compound & case & functional & remark & activation barrier relative to the adsorbed reactants [eV] & saddle-point energy relative to the separated-reactant asymptote [eV] & back-reaction barrier [eV] \\
\hline
a-SiO2 (1.4 free OH nm⁻²) & etch step (*O)3Si(OH) + HF(g) → (*O)2SiF(OH) + *OH (HF breaking the Si-O back bond), at the Si that starts bonded to O at 1.62, O at 1.63, O at 1.65 and O at 1.66 Å, whose 1.66 Å bond breaks, 1.45 nm² cell & rev-vdW-DF2//r²SCAN+rVV10 & r2SCAN+rVV10 missed its lab check on barriers; one patch of a glass that a learned potential made; one site of one small amorphous model; the surface is metastable, as it has a lower form & 0.70 & 0.33 & 2.00 \\